## Rh2Si (101) [Pnma], outer planes as cut: Rh/Rh/Si/Rh at depths of 0.0/0.8/1.2/1.4 Å, axes: 5.5 × 3.9 × 7.4 Å
optB88-vdW//rev-vdW-DF2 results
remark: not checked against measurements
E_vac − EF: 4.84 eV

## Mo [Im-3m], (210) surface, unreconstructed, vicinal to (110)
r2SCAN+rVV10 on rescaled PBEsol geometries results
remark: not checked against measurements
E_vac − EF: 4.19 eV
experiment: Mo (Im-3m): work function 4.36 eV

## ruthenium aluminide (100) [Pm-3m], 17.9 Å slab, cut between atomic planes 1.49 Å apart, with Ru outermost on one side and Al on the other, reconstructed in a cell of 4.22 × 4.22 Å
r²SCAN results
remark: r2SCAN probably overstates the clean faces' magnetism
E_vac − EF (on the side cut with Ru outermost): 4.36 eV
E_vac − EF (on the side cut with Al outermost): 3.20 eV

## CuAl (110) [C2/m], outer planes as cut: Cu/Al/Al/Al at depths of 0.0/0.5/0.9/1.4 Å, axes: 12.1 × 4.1 × 6.9 Å
rev-vdW-DF2 results
remark: not checked against measurements
E_vac − EF: 4.49 eV

## cobalt disilicide (153), fluorite structure, unreconstructed, terrace ending in a whole Si-Co-Si layer, vicinal to (111), third lowest-energy edge termination in PBEsol at midway chemical potentials, whose least coordinated atom is Co with 4 neighbours, with 1 fewer Si atom per period than the crystal and its terraces would have
r2SCAN+rVV10 on rescaled PBEsol geometries results
remark: not checked against measurements
E_vac − EF: 4.54 eV

## rhodium silicide (111) [Pnma], outer planes as cut: Rh/Rh/Si/Rh at depths of 0.0/0.2/1.1/1.2 Å, axes: 5.6 × 3.1 × 6.4 Å
rev-vdW-DF2 results
remark: not checked against measurements
E_vac − EF: 4.71 eV

## Ni2Al3 (11-21) [P-3m1], outer planes as cut: Al/Ni/Al/Al at depths of 0.0/0.3/0.7/1.2 Å, axes: 4.0 × 4.0 × 4.9 Å
RPBE//rev-vdW-DF2 results
remark: not checked against measurements
E_vac − EF: 4.26 eV

## PtSi [Pnma], (011) surface, outer planes as cut: Si2/Pt2/Pt2/Si2 at depths of 0.0/0.9/1.2/2.1 Å, axes: 5.7 × 3.6 × 6.0 Å
RPBE//rev-vdW-DF2 results
remark: not checked against measurements
E_vac − EF: 4.80 eV
experiment: PtSi (Pnma): work function 5.4 eV (300 K)